First-principles data

Formula & System & Theory & Remark & ΔEB(Si 2p) relative to the same atom in the defect-free system [eV] & Initial-state part of the defect-induced Si 2p BE shift (same atom, with vs. without the defect) [eV] & Final-state (screening) contribution to the Si 2p binding energy shift relative to the same atom in the defect-free structure [eV] \\
\hline
SiO2/Si(001) (model 2) & Si atom (bonded to 5 O at 1.65 to 1.84 Å; 1.8 Å from the defect's centre; 2.3 Å into the amorphous SiO2 from the interface) at an O dangling bond (backed by one Si) (charge -1; 2.6 Å into the amorphous SiO2 from the interface) in a stack & PBEsol ΔSCF on HSE06 geometries & atoms' shifts narrowly missed their lab check; one small model of the interface; the frozen core made Si's shifts 12% too large in test molecules & -1.22 & -1.06 & -0.16 \\